Computed values

1. Hf3PtSe8 (space group P-3m1), +1.6% biaxial strain parallel to (0001): r²SCAN+D3(BJ) (remark: without LO-TO splitting) highest-frequency Γ mode without LO–TO splitting 230 cm-1
2. CsCuAlF6 (space group C2): r²SCAN (remark: without LO-TO splitting) highest-frequency Γ mode without LO–TO splitting 624 cm-1
3. AgCuZnGeTe4 (space group I-4): MACE-MPA-0 (machine-learned potential) (remark: without LO-TO splitting) highest-frequency Γ mode without LO–TO splitting 191 cm-1
4. Li2GeMoN4 (space group I-4): PBEsol (remark: without LO-TO splitting) highest-frequency Γ mode without LO–TO splitting 912 cm-1
5. CdScAsS (space group R3m): PBEsol (remark: without LO-TO splitting) highest-frequency Γ mode without LO–TO splitting 337 cm-1
6. CdI2-type vanadium diiodide, -1.5% axial strain in the [1-100] direction: LDA (remark: without LO-TO splitting) highest-frequency Γ mode without LO–TO splitting 211 cm-1
7. silver aluminum telluride (space group Pmn2_1), -0.8% biaxial strain parallel to (100): r²SCAN (remark: without LO-TO splitting) highest-frequency Γ mode without LO–TO splitting 362 cm-1
8. stannite Cu2HgSiTe4: PBEsol (remark: without LO-TO splitting) highest-frequency Γ mode without LO–TO splitting 350 cm-1
9. Sc3Zn2Sn (space group P4/mmm): PBEsol (remark: without LO-TO splitting) highest-frequency Γ mode without LO–TO splitting 223 cm-1
10. BaHfIrAl (space group F-43m): vdW-DF3-opt1 (remark: without LO-TO splitting) highest-frequency Γ mode without LO–TO splitting 233 cm-1
11. HfV2Al4 (space group I4/mmm), using the HfV2Ga4 cell parameters: r²SCAN (remark: without LO-TO splitting) highest-frequency Γ mode without LO–TO splitting 457 cm-1
12. Cd3HgS2Se2 (space group R3m): HSE06 (remark: without LO-TO splitting) highest-frequency Γ mode without LO–TO splitting 283 cm-1
13. Al4PAs3 (space group R3m), at 6 GPa: r²SCAN (remark: without LO-TO splitting) highest-frequency Γ mode without LO–TO splitting 475 cm-1
14. Li2Cu (space group I4/mmm): r²SCAN (remark: without LO-TO splitting) highest-frequency Γ mode without LO–TO splitting 352 cm-1
15. SrMg2Sn2 (space group I4/mmm): PBEsol (remark: without LO-TO splitting) highest-frequency Γ mode without LO–TO splitting 301 cm-1
16. SrNiSn2Si (space group I4mm): PBEsol (remark: without LO-TO splitting) highest-frequency Γ mode without LO–TO splitting 349 cm-1